VASP (PBEsol with hybrid band edges) run on GaAs grown in a hydrogen ambient (10^−1 bar, 1000 °C, anion share 0.65) with Be at a doping level of 10^20.7 cm⁻³ and given a post-growth anneal at 550 °C (remark: in holes, at the solubility limit) finished: base-10 logarithm of the doping limit per cm³ = 20.35
Our DFT code (r2SCAN) run on SnSe with 10^16.3 potassium dopant atoms per cubic centimetre, synthesized at 550 °C with the anion share set to 1 (remark: in holes, at the solubility limit) finished: base-10 logarithm of the doping limit per cm³ = 20.13
Our DFT code (r2SCAN) run on ZnTe with 10^15 lithium dopant atoms per cubic centimetre, synthesized at 930 °C with the anion share set to 1 (remark: in holes, at the solubility limit) finished: base-10 logarithm of the doping limit per cm³ = 20.45
Our DFT code (r2SCAN) run on Ge, doped with 10^20.25 cm⁻³ Ga, grown at 600 °C (remark: in holes, at the solubility limit) finished: base-10 logarithm of the doping limit per cm³ = 20.75
Our DFT code (r2SCAN) run on SiC (polytype 4H, dopant Al, dopant concentration 10^20.15/cm³, growth temp. 2200 °C, anion share 0.8) (remark: in holes, at the solubility limit) finished: base-10 logarithm of the doping limit per cm³ = 20.62